Calculated properties

Crystal  Symmetry  Method  Remark  Electron band mass [m0]
HgInAlTe4  I-4  r2SCAN  -  0.14
Ba$_2$BrO$_3$Tl  P4/nmm  HSE06  -  0.28
AgS$_2$Y  I4$_1$/amd  optB88-vdW  -  0.26
Na2CuNbS4  I-42m  PBEsol  doubtful  0.85